DFT results

LaZn2GaAl (Imm2, #44) by DFT (r2SCAN) -> largest Ga–ligand distance in the first coordination shell 2.609 Å
W4CuAgGa2 (Pm, #6), -1.5% isotropic strain within the (001) plane by DFT (r2SCAN) -> largest Ga–ligand distance in the first coordination shell 3.132 Å, strain perpendicular to the (001) plane 1.436 %
InGa4P2As3 (Imm2), -3% biaxial strain in the (001) plane by hybrid DFT (HSE06) -> largest Ga–ligand distance in the first coordination shell 2.429 Å, strain perpendicular to the (001) plane 2.478 %
In3Ga3NP4As (P1, #1), -1.5% isotropic strain within the (010) plane by hybrid DFT (HSE06) -> largest Ga–ligand distance in the first coordination shell 2.389 Å, strain perpendicular to the (010) plane 1.151 %
ordered In0.8Ga0.2P0.6As0.4 (Imm2, #44), +2% isotropic strain within the (001) plane by hybrid DFT (HSE06) -> largest Ga–ligand distance in the first coordination shell 2.477 Å, strain perpendicular to the (001) plane -2.015 %
ordered In0.25Al0.625Ga0.125Te0.5S0.5 (Cm, #8), +2.4% isotropic strain within the (100) plane by HSE06+D3 -> largest Ga–ligand distance in the first coordination shell 2.519 Å, strain perpendicular to the (100) plane -1.774 %
Ga4AlP2As3 (Imm2), -2.4% biaxial strain in the (010) plane by DFT (r2SCAN) -> largest Ga–ligand distance in the first coordination shell 2.425 Å, strain perpendicular to the (010) plane 1.422 %
wolframite-type gallium orthotantalate (P2/c, #13), +2% isotropic strain within the (001) plane by hybrid DFT (HSE06) -> largest Ga–ligand distance in the first coordination shell 2.108 Å, strain perpendicular to the (001) plane -1.576 %
Co5Ga6 (Immm, #71) by DFT (r2SCAN) -> largest Ga–ligand distance in the first coordination shell 2.985 Å
Ga4Al3In3P4Sb6 (Cm), at 3 GPa by hybrid DFT (HSE06) -> largest Ga–ligand distance in the first coordination shell 2.592 Å, (V − V_0)/V_0 -4.543 %
ordered In0.5Ga0.25Al0.25N (Amm2, #38), uniaxially strained by +0.5% along [100] by hybrid DFT (HSE06) -> largest Ga–ligand distance in the first coordination shell 1.977 Å, ⟨ε_⊥⟩ -0.136 %
Ca2Al3Ga5 (Amm2), +3% biaxial strain in the (010) plane by DFT (r2SCAN) -> largest Ga–ligand distance in the first coordination shell 2.647 Å, strain perpendicular to the (010) plane -2.109 %